Computed values

## tetragonal In2KCSb in P4mm, No. 99
PET-OMat-S (machine-learned potential) results
formation energy: 0.5 eV per atom